Mo2Tc2C3 [P-6m2, hexagonal]
functional: r²SCAN
K0: 360 GPa

Cu2ZnTiS4 [I-4, tetragonal]
functional: HSE
cell volume per atom: 19.2 Å³/atom

TlInTeO6 [Cmmm], (001) surface
functional: r²SCAN+rVV10
E_surf: 1.36 J/m²

MoCrAl3Si [Pc, monoclinic]
functional: r²SCAN
ΔHf: -0.24 eV atom⁻¹

CsGa4O(OH)3F8 [Pm]
functional: r²SCAN
cell volume per atom: 11.4 Å³/atom

Co2IrB [Pnma, orthorhombic]
functional: r²SCAN
theoretical density: 12.91 g/cm^3
ΔE vs. competing phases: 23 meV atom⁻¹
cohesive energy (E_coh): 5.82 eV atom⁻¹
total DOS at the Fermi energy: 0.71 per eV per atom

Mo3C2 [Cmcm, orthorhombic]
functional: r²SCAN
theoretical density: 9.15 g/cm^3
ΔE vs. competing phases: 117 meV atom⁻¹
cohesive energy (E_coh): 6.44 eV atom⁻¹
total DOS at the Fermi energy: 0.38 per eV per atom

Ba7Hf4O13(O2)2 [P2_1/c, monoclinic]
functional: r²SCAN+rVV10
cell volume per atom: 15.8 Å³/atom

BaLaNd3Au4 [Pmmn, orthorhombic]
functional: r²SCAN
theoretical density: 9.05 g/cm^3
ΔE vs. competing phases: 33 meV atom⁻¹
total DOS at the Fermi energy: 0.83 per eV per atom

Ca2MgTeSe2 [Immm, orthorhombic]
functional: r²SCAN
cell volume per atom: 26.1 Å³/atom

Pd3B (131) surface [Cmcm, orthorhombic]
functional: r²SCAN
work function Φ: 4.78 eV

BaLa2ZnSe5 [I4/mcm, tetragonal]
functional: r²SCAN+rVV10
net magnetic moment μ: 0.00 μ_B/atom

Ca3GeTe4 [R3m]
functional: r²SCAN+rVV10
K0: 37 GPa

Bi2TeO6 [P2_12_12_1, orthorhombic]
functional: HSE
ΔHf: -1.09 eV atom⁻¹

Ba3ZnO4 [Cmm2, orthorhombic], temperature: 1200
functional: PET-MAD, by classical dynamics
mean CLTE, 300 K to 1200 K (MD, universal potential): 24.6 ppm/K

TiRuO3 [R-3]
functional: r²SCAN+U+rVV10
theoretical density: 6.32 g/cm^3
ΔE vs. competing phases: 236 meV atom⁻¹

14H-carborundum
functional: r²SCAN
electron DOS mass: 1.15 m_0
hole DOS mass: 2.35 m_0
smallest vertical gap to the next band up among states near the conduction band edge: 0.09 eV
minimum directional electron effective mass: 0.34 m_0
magnitude of the exchange splitting of the conduction band edge: 0.00 eV
energy separation to the next conduction band at the CBM: 0.11 eV
measured: SiC (α, wurtzite, P63mc): electron mass 0.6 m_e

ThNiCu2 [R-3m, rhombohedral]
functional: r²SCAN
K0: 128 GPa

hexagonal Nb5Ge3
functional: r²SCAN
computed band-gap energy: 0.00 eV
measured: Nb5Ge3 (I4/mcm): band gap 0 eV (a metal, no gap)

corundum-type lutetium(III) sulfide
functional: r²SCAN
cell volume per atom: 23.7 Å³/atom

Ga2TeSe [P63mc]
functional: r²SCAN+rVV10
cell volume per atom: 27.5 Å³/atom

LaPdSe [P63/mmc], (10-13) surface
functional: GGA-PBEsol
E_surf: 0.76 J/m²

BaCu2O4 [Imma, orthorhombic]
functional: r²SCAN+U
K0: 63 GPa

SrZrN2 [R-3m, rhombohedral]
functional: r²SCANh
net magnetic moment μ: 0.00 μ_B/atom